When the reaction Si-H* + Ni(iPr-amd)2 → Si-Ni(iPr-amd)* + HiPr-amd (ligand exchange on a hydrogen-ended surface; iPr-amd = N,N'-diisopropylacetamidinato) on H-covered Si(100)-(2×1) at 1 ML (one H per dimer atom) (in-plane supercell area 1.18 nm²) is calculated with HSE06-D3(BJ)//r²SCAN+rVV10 (remark: not checked against measurements; a lower path may exist; a spin crossing wasn't calculated; crowded by its periodic images), the E_a (relative to the adsorbed state) is 0.74 eV, the transition state energy with respect to the isolated reactants is -0.32 eV and the ΔE‡_rev (adsorbed products) is 1.05 eV.
We ran r²SCAN molecular dynamics on the recoil ejection of Hf from the surface of fluorinated monoclinic HfO2(001) with a bridging-F coverage of 7.6 nm⁻² (kick 25° from the outward normal at a random open azimuth to the Hf atom, which has 4 Hf-O and 2 Hf-F bonds to the surface and lies 1.13 Å below the highest atom, 1.06 nm² cell at 0 K, one trajectory after a recoil of 30.67 eV, the departing fragment being the kicked atoms with any ligands that hung on them, less any that have broken away) (remark: may be off, as the trajectory didn't conserve energy well) and found that its Δz of the departing fragment at 288.87 fs is 6.50 Å, its Δz of the departing fragment at 322.61 fs is 7.01 Å and its Δz of the departing fragment at 375.05 fs is 7.50 Å.
When a single B atom on free-standing single-layer 1H-WS2 with a monovacancy in the upper S plane (site reached from the underside) is calculated with RPBE-D3(0) on r²SCAN+rVV10 geometries (remark: bonds of the sheet break open), the total magnetization is 1 Bohr magnetons.
We ran rev-vdW-DF2 on an ordered monolayer of the sulfonic acid C8H18O3S (R-SO3H → RSO3* + H*, R = octyl, H* on a surface anion) on bare hexagonal La2O3(0001) (4.99 molecules per nm², 2 per cell) (remark: this kind of calculation missed its lab check; such changes were mostly too negative; includes a rearrangement of the surface) and found that its work function change upon coating (vacuum level shift, no band bending) is -1.58 eV.
We ran optB88-vdW//rev-vdW-DF2 on the reaction Ru(chd)(CO)3* → Ru(cyclo[CH2CHCHCHCHCH])(CO)3* + H* on Ru(10-15) (chd: 1,3-cyclohexadiene) (remark: this method puts whole depositions too far uphill; an adsorbate's ring lies on the surface, and has nearly left its metal) and found that its reaction energy for separately adsorbed reactants and products is -0.70 eV.
We ran rev-vdW-DF2 on a substitutional Pd impurity at a lattice site 2.2 Å beneath the (0001) surface of Ti (remark: magnetic, but relaxed without spin) and found that its height of the palladium atom over the uppermost atoms of the pristine surface is -2.38 Å, its Δr(Pd) relative to the lattice site is 0.24 Å, its shortest d(Pd–Ti) is 2.66 Å, its AIM atomic charge q_Pd is -1.84 e and its largest atomic displacement in the host lattice is 0.32 Å.
We ran transition-state theory on PBEsol with r²SCAN+rVV10's prefactor on an adsorbed Ag monomer on compressively strained Au(111) (1.5%, biaxial) (remark: not checked against measurements) and found that its hopping rate per path in the easiest direction at 25 °C is 5.4e+10 s⁻¹.
We ran transition-state theory on RPBE on a single Ta adatom on Ni(111) under 1.5% of biaxial compression (remark: not checked against measurements) and found that its hopping rate per path in the easiest direction at 25 °C is 7.4e+10 s⁻¹.
When the reaction CH2C(CH2)NH2* → CH2C(CH2)NH* + H* on Al-terminated NiAl(100) is calculated with rev-vdW-DF2 (remark: this method missed its lab check), the E_TS − E_IS, with the adsorbed reactant as initial state is 0.86 eV.
When gaseous HfH(vinyl)3 (name: hydridotrivinylhafnium) is calculated with binary-encounter-Bethe (BEB) theory on G0W0 levels//ωB97X-D3(BJ) (remark: not checked against measurements), the Maxwellian EII rate coefficient at kT_e = 2 eV is 8.3e-16 m³/s, the Maxwellian EII rate coefficient at kT_e = 3 eV is 6.1e-15 m³/s, the Maxwellian EII rate coefficient at kT_e = 5 eV is 3.6e-14 m³/s and the Maxwellian EII rate coefficient at kT_e = 10 eV is 1.7e-13 m³/s.
When the reaction Al(acac)(CH3)2* → Al(acac)(CH3)* + CH3* on Al/Cu-terminated η2-CuAl(001) (axes b < c < a) (acac: acetylacetonate) is calculated with harmonic transition-state theory on RPBE//rev-vdW-DF2, the log10(k_f/s⁻¹) at 200 °C is 8.3, the log10(k_f/s⁻¹) at 300 °C is 9.0, the log10(k_f/s⁻¹) at 400 °C is 9.5, the log10 k_b (s⁻¹ per site, unit coverages) at 300 °C is 2.3 and the log10 of the reactive sticking coefficient at 300 °C is -8.8.
We ran harmonic transition-state theory on rev-vdW-DF2 on Ir(CH2CHCH2)3* dissociation to Ir(CH2CHCH2)2(CH2CHCH)* + H* on CH2CHCH2/Ir(111) with 3.1 CH2CHCH2 species/nm² (slab cell with a surface area of 1.61 nm²) (remark: this method missed its lab check on clean surfaces' barriers; the barrier may be far too high, as the path may not begin at the reactant's lowest pose; may be too fast, as any rise to the separated fragments isn't counted) and found that its log10(k_f/s⁻¹) at 200 °C is 8.1, its log10(k_f/s⁻¹) at 300 °C is 9.0 and its log10(k_f/s⁻¹) at 400 °C is 9.6.
When Au on Al's site in In3AlAs4 [P-43m] (an ordered alloy) is calculated with DD-RSH-CAM (remark: may be too deep; a lower state may be missing; unreliable, as a larger cell changes the relaxation energy greatly), the relaxation energy E_rel (electron capture, initial charge 0) is 0.14 eV and the ⟨ħω⟩ (e⁻ capture, initial q = 0) is 18 meV.
When the ligand transfer F* + SiCl2(CH3)2 → Cl* + SiFCl(CH3)2, which hands Cl to a top Hf atom (originally bonded to 6 F) on amorphous HfOF2 (1.39 nm² cell) is calculated with ωB97M-V//r²SCAN+rVV10 (remark: r2SCAN+rVV10 missed its lab check on barriers; a more strongly bound state lies off this path; one site of one small amorphous model; the barrier may be largely the molecule's release from another site), the overall barrier height with desorption, max(E_j − E_i) for state j after state i is 0.99 eV.
When the gas-phase abstraction Mo(PhEt)2 + OH → Mo(cyclo[C(CH2CH2)CHCHCHCHCH])(PhEt) + H2O (PhEt: ethylbenzene) is calculated with ωB97X-D3(BJ), the reacting C-H bond length in reactant 1 is 1.10 Å, the C-H Mayer BO (reacting bond, reactant 1) is 0.97, the Mo partial charge in the first reactant (Hirshfeld scheme) is 0.24 e and the Hirshfeld partial charge on C at the reaction center of the first reactant is -0.12 e.
When [Pt(SO4)(OH)(H2O)2]⁻ in aqueous solution (square planar, singlet, ligand bound by 1 sulfuryl O; ligand, in any protonation state: sulfate) is calculated with B3LYP-D4/C-PCM with 12 explicit outer waters, the ⟨d(Pt–O_sulfuryl)⟩ is 2.045 Å, the average Pt–O distance to the hydroxo ligands is 2.007 Å, the d_avg(Pt–OH₂) is 2.069 Å, the number of H-bonds donated by the solute to the outer waters is 4 and the number of hydrogen bonds accepted from outer-sphere water molecules is 8.
When Br-covered Ag(111) at a coverage of 10.4 Br atoms/nm², starting from the clean surface (0.86 nm² slab cell) is calculated with r²SCAN+rVV10 (remark: a rebuilt layer, which a real surface needn't reach; this method missed its lab check on level shifts), the electronic work function is 6.21 eV and the ΔΦ relative to the unmodified surface is 1.71 eV.
We ran ωB97M-V without VV10//ωB97X-D3(BJ) on gaseous InCl2(hmds) (name: (bis(trimethylsilyl)amido)dichloroindium) (remark: not checked against measurements) and found that its mean static electronic polarizability ⟨α⟩ is 28.1 Å3.
We ran PBEsol ΔSCF on r²SCAN+rVV10 geometries on a Cl atom (bonded to Ta; Cl-Ta 2.32 Å; one of 4 alike) of intact adsorbed TaCl5 on α-cristobalite SiO2(101) surface with 2.4 OSi(CH3)3 and 2.4 OH groups per nm² (adsorbate coverage of 0.61 per nm²) (remark: not checked against measurements; one of several forms of this termination) and found that its Cl 2p3/2 core-electron binding-energy shift relative to molecular TaCl5 in the gas phase, Cl bound to Ta, mean over 5 atoms is -2.07 eV.
We ran rev-vdW-DF2 on the reaction AlH(CH3)2* → AlH(CH3)* + CH3* on Al-terminated Al3Ta(110) precovered with 5.7 I per nm² (1.4 nm² cell) (remark: this method puts whole depositions too far uphill; an adsorbed state may be short-lived; the layer rearranges into a higher form than its reference, and a lower one may exist) and found that its reaction energy for separately adsorbed reactants and products is 0.24 eV.
When the second intermediate in the aqueous cleavage of the Si-Si bond of SiH(OH)2-SiH3 (a cluster model of silicon) by HF2⁻ with NH4⁺ (3 further explicit waters, etchant at 1 mol/L, its parts already together, associative path; at this point: with the bond broken and a new group on the center) is calculated with ωB97M-V/SMD//B3LYP-D4, the partial charge on the central Si from IAO population analysis is 1.72 e, the IAO charge on the leaving Si is -0.20 e and the WBI of the newly formed Si–F bond is 0.61.
When an O atom (bonded to 4 In at 2.14 to 2.39 Å) in amorphous In-Zn oxide (In:Zn = 5:1) (defect-free, quenched sample 6) is calculated with LAK on r²SCAN geometries (remark: such values missed their lab check; a learned potential made the glass), the ¹⁷O quadrupolar coupling constant C_Q is 2.07 MHz.
When Cl interstitial migration in W2C [#162] ([001] direction, where diffusivity is lowest) is calculated with r²SCAN + harmonic transition-state theory (remark: not checked against measurements; the barrier for three-dimensional diffusion is at rougher settings; most of the impurity would be trapped at vacancies, so a measured diffusivity would be lower; reaching this path from the most stable site may cost more), the log10 of the diffusion coefficient in m²/s at 100 °C is -35.0, the log10 of the diffusion coefficient in m²/s at 400 °C is -21.8, the log10 of the diffusion coefficient in m²/s at 800 °C is -15.7, the Arrhenius activation energy E_a of diffusion at 400 °C is 2.19 eV and the log10 D_0 (D_0 in m²/s, T = 400 °C) is -5.4.
We ran DFT-r2SCAN on cation–anion codoped Pca2₁ HfO2 (Y on 6.25% of cation sites, H on 3.12% of anion sites) (fully relaxed, one Hf30Y2O62H2 SQS, uniform shift-across (SA) switching path through Pbcm, O passing through the cation planes) (remark: not checked against measurements) and found that its polarization switching barrier is 171.3 meV per formula unit, its E_reversed − E_initial (dopants fixed in place) is -0.1 meV per formula unit and its half of the polarisation reversal 2P_s along the c-axis is 68.0 μC/cm².